First-principles data

Compound; Symmetry; Functional; Remark; Result
GaZnCuSe₃; Cm; HSE06; -; "theoretical minimum vertical gap between the valence and conduction bands 1.19 eV; bandgap calculated with spin–orbit coupling (SOC) 1.16 eV"
InAsS₃; Cmc2₁; HSE06; -; "theoretical minimum vertical gap between the valence and conduction bands 2.06 eV; bandgap calculated with spin–orbit coupling (SOC) 1.49 eV"
Mn₃ZnO₇; R3̄; r2SCAN; -; theoretical minimum vertical gap between the valence and conduction bands 2.18 eV
Bi₃SbTe₆; R3̄m; HSE06+D3; -; "theoretical minimum vertical gap between the valence and conduction bands 0.46 eV; bandgap calculated with spin–orbit coupling (SOC) 0.11 eV; volumetric mass density 7.92 g/cm³; formation energy with respect to competing phases 2 meV atom⁻¹"
Mo₅LaO₈; P2₁/c; HSE06; -; "theoretical minimum vertical gap between the valence and conduction bands 0.57 eV; volumetric mass density 7.76 g/cm³"
YTa(PO4)2(SO4); Cc; HSE06; -; "theoretical minimum vertical gap between the valence and conduction bands 4.80 eV; bandgap calculated with spin–orbit coupling (SOC) 4.76 eV"
Pt4Te3Br4; P-1; HSE06+D3; -; "theoretical minimum vertical gap between the valence and conduction bands 1.33 eV; bandgap calculated with spin–orbit coupling (SOC) 1.13 eV; volumetric mass density 8.70 g/cm³; formation energy with respect to competing phases 50 meV atom⁻¹"
Bi₂SbTe₂; C2/m; HSE06; -; theoretical minimum vertical gap between the valence and conduction bands 0.29 eV
Ca2Al2SiO7; P-421m; HSE06; -; theoretical minimum vertical gap between the valence and conduction bands 6.34 eV
CoTb₇I₁₂; R3̄; HSE06; 4f levels left out; "theoretical minimum vertical gap between the valence and conduction bands 0.65 eV; bandgap calculated with spin–orbit coupling (SOC) 0.60 eV"
KC4O3N2H4I; P21/c; HSE06; -; theoretical minimum vertical gap between the valence and conduction bands 4.04 eV
YCsSe₂; R3̄m; HSE06; -; theoretical minimum vertical gap between the valence and conduction bands 3.43 eV
Ba4Hf3O10; I4/mmm; HSE06; -; "theoretical minimum vertical gap between the valence and conduction bands 5.29 eV; bandgap calculated with spin–orbit coupling (SOC) 5.16 eV; volumetric mass density 7.88 g/cm³; formation energy with respect to competing phases 0 meV atom⁻¹"
Al₅La₃O₁₂; Ia3̄d; HSE06; -; "theoretical minimum vertical gap between the valence and conduction bands 5.24 eV; bandgap calculated with spin–orbit coupling (SOC) 5.23 eV; volumetric mass density 5.21 g/cm³; formation energy with respect to competing phases 55 meV atom⁻¹"
potassium tetraperoxotantalate; I4̄2m; HSE06; -; theoretical minimum vertical gap between the valence and conduction bands 5.62 eV
SnAg₂Cl₆; R3̄; HSE06; -; theoretical minimum vertical gap between the valence and conduction bands 3.30 eV